Simulation summary

* KRhSe₂ (112̄0) (R3m, rhombohedral), thickness t = 7.7 Å: mBEEF theoretical direct band gap 0.841 eV